Calculated properties

r²SCAN+rVV10 run on amorphous SiOCN (hydrogen content 11 at.%, cell composition Si40O40N18C10H14), reaction Si-C + CH3OH → Si-OCH3 + H-C of one molecule with one Si-C bond, at one 1.88 Å bond picked as typical, with the attacked Si bonded to 2 O, 1 N and 1 C, and the leaving C to 2 H and 2 Si at angles of 106°, 106° and 129° to the bond, before the molecule comes (remark: the glass is a bond-switching model) finished: attacked-Si Bader charge = 3.11 e, q_Bader(leaving C) = -1.49 e
r²SCAN+rVV10 run on amorphous SiO2 with one OH group to six Si (modelled as Si36O75H6), reaction Si-O + H2S → Si-SH + H-O of one molecule with one Si-O bond, at one 1.61 Å bond picked for a low product, with the attacked Si bonded to 4 O, and the leaving O to 2 Si at an angle of 141° to the bond, at the transition state (remark: the glass is a bond-switching model) finished: attacked-Si Bader charge = 3.16 e, q_Bader(leaving O) = -1.52 e, net Bader charge on the reacting molecule's S = -0.41 e, q_Bader(transferred H) = 0.42 e
r²SCAN+rVV10 run on silicon-rich amorphous SiN:H network in which H makes up 13% of the atoms (Si52N56H16 cell), reaction Si-H + HCl → Si-Cl + H2 of one molecule with one Si-H bond, at one 1.49 Å bond picked as typical, with the attacked Si bonded to 1 H, 1 N and 2 Si, and the leaving H to 1 Si, at the transition state (remark: the glass is a bond-switching model) finished: attacked-Si Bader charge = 1.02 e, q_Bader(leaving H) = -0.12 e, net Bader charge on the reacting molecule's Cl = -0.68 e, q_Bader(transferred H) = 0.02 e
r²SCAN+rVV10 run on a-SiC:H (42 at.% H, Si40C44H60), reaction Si-Si + CH3OH → Si-OCH3 + H-Si of one molecule with one Si-Si bond, pre-reaction complex at a typical Si–Si site, d = 2.38 Å, attacked Si coordinated by 3 C and 1 Si, leaving Si by 3 C and 1 Si making 97°, 109° and 115° with the bond (remark: the glass is a bond-switching model) finished: attacked-Si Bader charge = 2.15 e, q_Bader(leaving Si) = 2.01 e, net Bader charge on the reacting molecule's O = -1.16 e, q_Bader(transferred H) = 0.59 e
r²SCAN+rVV10 run on OSG (SiCOH) with one methyl group per three Si atoms (modeled as Si30C10O55H30), reaction Si-O + HBr → Si-Br + H-O of one molecule with one Si-O bond, at one 1.63 Å bond picked for a low product, with the attacked Si bonded to 3 O and 1 C, and the leaving O to 2 Si at an angle of 151° to the bond, at the transition state (remark: the glass is a bond-switching model) finished: attacked-Si Bader charge = 2.97 e, q_Bader(leaving O) = -1.54 e, net Bader charge on the reacting molecule's Br = -0.63 e, q_Bader(transferred H) = 0.64 e